compound	symmetry	system	functional	remark	result	measured
PbCd4Te5	Imm2	(100) face, 4.6 Å thick film	DFT (PBEsol)	-	electron affinity (EA) 3.46 eV	-
InGaS3	P6_1	niobium atom occupying an indium lattice site (Nb(In)), on 1 of 6 sublattice sites	MS-PBEl	doubtful: it includes the strain energy of another functional's geometry	substitution energy 0.04 eV	-
chalcopyrite MgSiAs2	I-42d	Rh substituting for Mg, 1 in 16	r2SCAN+rVV10	-	cell spin magnetic moment 1 Bohr magnetons; largest single-site spin moment (m_max) 0.450 Bohr magnetons	-
Hf2Ru6B	Fm-3m	chlorine atom occupying a boron lattice site (Cl(B)), on 1 of 4 sublattice sites	vdW-DF2	-	density of states within about 0.4 eV of the Fermi energy 1.072 states/eV per atom	-
Sc2HfGe2	P4/mbm	(100) face, 10.7 Å thick film	r2SCAN+SOC	doubtful: it includes the strain energy of another functional's geometry	surface energy γ 1.93 J/m²	-
Sn2GeSeTe2	P3m1	phosphorus atom occupying a selenium lattice site (P(Se)) (next to 6 Sn), on 1 of 6 sublattice sites	r2SCAN meta-GGA	-	substitution energy 1.12 eV	-
LaBiO3	R-3	neutral Bi-on-La antisite, 30-atom cell, from the pure elements	HSE06 hybrid DFT	-	E_form 6.38 eV	-
Cd5ZnS2Se4	P31m	-	MACE-MPA-0 (machine-learned potential)	without LO-TO splitting	ω_max(Γ) 252 cm⁻¹	-
tetragonal SrHfO3	-	-	HSE06 hybrid DFT	-	calculated widest gap in the density of states around E_F 5.636 eV; calculated electronic gap between occupied and empty levels 5.636 eV	SrHfO3 (cubic perovskite, Pm-3m): band gap = 6.1 eV
Ti3Pd4	I4/mmm	-	r2SCAN meta-GGA	-	E_form -0.59 eV atom⁻¹	-
La2Mo2C3	C2/m	(010) face, 8.6 Å thick film	BEEF-vdW	-	vacuum work function 3.19 eV	-
ordered CaSe0.5Te0.5	P4/mmm	neutral antisite selenium on the tellurium sublattice (Se(Te)), 32-atom supercell	HSE06 hybrid DFT	-	calculated widest gap in the density of states around E_F 2.669 eV; calculated electronic gap between occupied and empty levels 2.669 eV	-
CoPS	P21/c	(010) surface, 8.0 Å film	SG4	doubtful: it includes the strain energy of another functional's geometry	surface energy γ 1.66 J/m²	-
CsK2At3	P-3m1	(10-10) surface, 9.0 Å film	r2SCAN+D3(BJ)-ATM+SOC	doubtful: it includes the strain energy of another functional's geometry	surface energy γ 0.28 J/m²	-
MnFe2PdNi2	-	(110) film, around 7 angstroms thick, outermost manganese swapped out for platinum	DFT (PBEsol)	-	density of states within about 0.2 eV of the Fermi energy 0.990 states/eV per atom; spin polarization near E_F -53.51 %; largest single-site spin moment (m_max) 3.530 Bohr magnetons	-
YRhF6	R-3	-	r2SCAN0	-	calculated widest gap in the density of states around E_F 5.721 eV; calculated electronic gap between occupied and empty levels 5.721 eV	-
Ti2MoIr3Si3	Amm2	-	TM	-	calculated band gap E_g 0.00 eV	-
Y2PtSi3	P6/mmm	hafnium atom occupying an yttrium lattice site (Hf(Y)) (next to 12 Si), on 1 of 8 sublattice sites	PET-MAD-S 1.6 (machine-learned potential)	-	substitution energy 1.39 eV	-
InGaAl8P8Sb2	C2	-	M08-SO	-	calculated band gap E_g 2.67 eV	-
TlCrOsO6	P312	-	HSE06 hybrid DFT	-	net spin moment 0.33 μ_B/atom	-
Mg4PdAu2	-	(0001) film, thickness ≈ 15 Å, indices referred to the ordered cell, Cd substituted for the outermost Mg	HSE06 hybrid DFT	-	density of states within about 0.2 eV of the Fermi energy 0.288 states/eV per atom	-
NbRh	P4/mmm	(101) face, 4.6 Å thick film	r2SCAN meta-GGA	-	calculated band gap E_g 0.00 eV	bulk NbRh (L1_0, P4/mmm): band gap = 0 eV (a metal, no gap)
ordered RbMg0.5Cd0.5F3	Fm-3m	(110) face, 9.0 Å thick film	r2SCAN+D3(BJ)-ATM	-	surface energy γ 1.03 J/m²	-
NaScBi2O6	R3	neutral oxygen self-interstitial (O(i)), 30-atom supercell	HSE06 hybrid DFT	-	calculated widest gap in the density of states around E_F 2.015 eV; calculated electronic gap between occupied and empty levels 2.015 eV	-
MgScPt	P31m	gold atom occupying a platinum lattice site (Au(Pt)) (next to 6 Mg and 3 Sc), on 1 of 18 sublattice sites	r2SCAN meta-GGA	-	a-axis length 7.085 Å; lattice constant c 3.921 Å; mean dopant–neighbour distance over the 9 closest atoms 2.775 Å; ΔV_atom/V_atom 0.330 %	-
SrCu2B2O6	I4/mcm	neutral fluorine at an interstitial site (F(i)), 44-atom supercell	r2SCAN meta-GGA	not the ground state; doubtful: the moment doesn't fit the electron count, so bands are partly filled on this k-mesh	cell spin magnetic moment 7.488 Bohr magnetons; largest single-site spin moment (m_max) 0.799 Bohr magnetons	-
TiIr4Zn2Ga	P4/mmm	Zr substituting for Ti, 1 in 4	r2SCAN meta-GGA	-	a-axis length 4.285 Å; lattice constant c 6.107 Å; mean dopant–neighbour distance over the 8 closest atoms 2.703 Å; ΔV_atom/V_atom 1.424 %	-
W3MoS6Se2	P-6m2	neutral W vacancy (next to 3 S and 3 Se), 36-atom cell, from the pure elements	rVV10	-	E_form 4.56 eV	-
Tl2SnFCl5	I4mm	-	DFT (PBEsol)	-	directionally averaged hole effective mass (harmonic mean) 0.722 mₑ	-
Ca2InGaPN	Imm2	-	HSE06 hybrid DFT	doubtful: it includes the strain energy of another functional's geometry	E_form -0.60 eV atom⁻¹	-
MgGeP2O8	C2/m	neutral germanium vacancy defect (Vac(Ge)), 48-atom supercell, referenced to the pure elements	HSE06 hybrid DFT	doubtful: it includes the strain energy of another functional's geometry	E_form 12.70 eV	-
NbMo3Se4Te4	P3m1	iodine atom occupying a tellurium lattice site (I(Te)) (site 2 of 4), I doping level: 25%	r2SCAN meta-GGA	doubtful: the average over energy may be far from the value at the Fermi level itself, and can even change the other way	density of states within about 0.4 eV of the Fermi energy 0.195 states/eV per atom	-